| Compound | Case | Method | Remark | m_Ni, magnetic moment of the Ni solute [μ_B] |
|---|---|---|---|---|
| Ni impurity in a Σ5(001) twist boundary of FCC Rh | replacing Rh, 2.77 solute atoms per nm² | DFT (LDA) | the functionals differ on the solute's moment | 0.00 |